Computed values

According to r2SCAN, scandium nitride (ScN) [Fm-3m] (in shear on (110) along [1-10], other stresses relaxed) (remark: not checked against measurements; approximate; only a few wavevectors were tested) has a true stress at the onset of the first instability (soft phonon mode) of 7.81 GPa and an engineering shear strain at the onset of instability of 5.3 %.
At the PBEsol level, La-doped antipolar orthorhombic Pbca HfO2 with 6.25% La on the cation sites and 1.56% charge-compensating O vacancies on the O sites (clamped to the polar phase's (111) plane at -2% biaxial strain, in its own lowest orientation, one quasi-random Hf30La2O63 cell) (remark: not checked against measurements) shows a calculated bandgap energy (counting any defect levels) of 3.48 eV.